tetragonal Ta3B2 (P4/mbm, #127) / r²SCAN+rVV10 / theoretical band gap: 0.0 eV
Zr2TiN2 (C2/m) / r2SCAN meta-GGA / theoretical band gap: 0.0 eV
tetragonal Cd2GeSiAs4 (I-4, #82) / HSE06 hybrid DFT / theoretical band gap: 1.0 eV
K2PbO3 (Cmc21) / HSE06 hybrid DFT / theoretical band gap: 2.8 eV
trigonal AlGeO3 (P-31m, #162) / G0W0 with spin-orbit coupling / theoretical band gap: 6.2 eV
monoclinic V2O5 (C2/m, #12) / r²SCAN+rVV10 / theoretical band gap: 1.9 eV [lab value: V2O5 (phase not stated): optical gap = 2.2 eV (undoped)]
orthorhombic SrSn2O3 (Pcca, #54) / HSE06 hybrid DFT / theoretical band gap: 2.8 eV
orthorhombic InAl2N3 (Cmc21, #36) / r²SCANh / theoretical band gap: 3.5 eV